Simulation summary

FrPtCl5F (Cm)
functional: optB88-vdW
remark: doubtful: it includes the strain energy of another functional's geometry
formation energy: -1.1 eV/atom

Au₄Cu₃ (I4/mmm, #139)
functional: DFT-r2SCAN
formation energy: 0.0 eV/atom

Ti₂AlN (R-3m, #166)
functional: MS-B86bl
formation energy: -1.1 eV/atom

RbZnAlBr₆ (P312, #149)
functional: r²SCAN+D3(BJ)+SOC
formation energy: -1.5 eV/atom

CuPdZnGa (F-43m, #216)
functional: DFT-PBEsol
formation energy: -0.3 eV/atom

Co2Ag3 (R-3m)
functional: DFT-PBEsol
formation energy: 0.4 eV/atom

GaSiO₃ (P-31m, #162)
functional: DFT (LDA)
remark: doubtful: it includes the strain energy of another functional's geometry
formation energy: -2.7 eV/atom

Ba₃Sr₂CaF₆ (C2/m, #12)
functional: DFT-HSE06
formation energy: -3.0 eV/atom

TaWIr₆ (P4/mmm, #123)
functional: mBEEF
formation energy: -0.5 eV/atom

SnMoS4 (Amm2)
functional: r²SCAN+D3(BJ)
formation energy: -0.5 eV/atom

W₃Ru (Pm-3n, #223)
functional: DFT (LDA)
formation energy: 0.1 eV/atom

TlTeH (P-1)
functional: rVV10
formation energy: 0.0 eV/atom